Calculated properties

compound & space group & system & theory & remark & shortest Mo–Te bond length, q = +2 [angstrom] & off-center distance of the Mo dopant, charge state +2 [angstrom] & shortest Mo–Te bond length, q = +1 [angstrom] & off-center distance of the Mo dopant, charge state +1 [angstrom] & shortest Mo–Zn bond length, q = -1 [angstrom] & off-center distance of the Mo dopant, charge state -1 [angstrom] \\
\hline
ZnTe & F-43m & Mo on Zn's site & r²SCAN+rVV10 & this charge state isn't settled & 2.66 & 0.11 & 2.69 & 0.11 & 2.68 & 2.51 \\